First-principles data

Fe$_{4}$Rh$_{5}$Zn(101) surface (P4/mmm, no. 123), 11.6 Å film; r2SCAN; surface energy: 2.48 J/m^2
LaCu$_{4}$P$_{3}$ (P4/mmm, no. 123), arsenic dopant on a phosphorus site (AsP) (4-fold site), 1 in 12; WC (remark: doubtful: it includes the strain energy of another functional's geometry); substitution energy: 0.30 eV
Mg6In2N (Fm-3m); r2SCAN+D3(BJ)-ATM+SOC; mean density of states in a window of roughly ±0.2 eV centred on E$_{F}$: 0.420 states/eV per atom
NaSe2 (I-42d), Te substituting for Se (4-fold site), 1 in 32; r2SCAN; lattice parameter a: 10.31 Å; c-axis lattice parameter: 12.14 Å; mean nearest-neighbor distance d$_{NN}$ of the dopant site: 2.618 Å; ΔV/V (per-atom volumes): 0.935 %